DFT results

DFT-r2SCAN run on alpha-BaCu2S2 finished: thermal expansion coefficient along the a axis at 300 K = 16.7 ppm/K, linear thermal expansion coefficient α_b at 300 K = 26.0 ppm/K, lattice thermal expansion coefficient (1/c)(dc/dT) at 300 K = 25.0 ppm/K